DFT results

InGaSb2 (Pmc21) was studied in PBEsol (remark: without LO-TO splitting), where its top zone-centre optical mode equals 209 1/cm.

Cu3N (cuprous nitride) (Pm-3m) was studied in PBEsol+U, where its lowest zone-center optical phonon frequency (negative if imaginary) equals 89.43 1/cm.

Within PET-OMat-S+D3(BJ) (machine-learned potential), Sc2S2Se (R-3m) is found to have a heat of formation of -1.9 eV atom⁻¹.

Ca2ZnNi2 (Immm) was studied in PBEsol+DMFT, where its largest lasting magnetic moment of any d shell in the paramagnetic regime equals 0.046 μB, its instantaneous d-shell moment (maximum over sites) equals 0.882 μB and its ratio of the quasiparticle effective mass to the band mass equals 1.166.

Within PBEsol, HfMo3C4 (Cmmm) is found to have a heat of formation of -0.2 eV atom⁻¹.

PtSSe (C2/m) (+2.4% biaxial strain parallel to (100), zero out-of-plane strain) was studied in rVV10, where its strain energy equals 14.16 meV per atom and its direction-averaged in-plane stress σ_ip (positive for tension) equals 4.097 GPa.

Within r²SCAN+SOC, La2Zn4AlGa3 (C222) is found to have a heat of formation of -0.5 eV atom⁻¹.

Within HSE06, Lu (lutecium) (P63/mmc) (+3% biaxial strain parallel to (11-20), zero out-of-plane strain) is found to have a lowest zone-center optical phonon frequency (negative if imaginary) of 59.77 1/cm.

NbMoN (P4/nmm) was studied in HSE06 (remark: without LO-TO splitting), where its top zone-centre optical mode equals 609 1/cm.

RbNaTeCl6 (P312) (uniaxially strained by -3.6% along [1-100], zero transverse strain) was studied in PBEsol, where its calculated energy gap equals 3.1 eV.

CrC2 (P6/mmm) was studied in SCAN (remark: not the ground state), where its net magnetization equals 0.8 μB/atom.

Ba2SrO3 (P-3m1) was studied in optB88-vdW, where its calculated energy gap equals 2.4 eV.